DFT results

[r²SCAN] Pr4CoSn8 (space group Pmm2): volume = 27.2 Å³/atom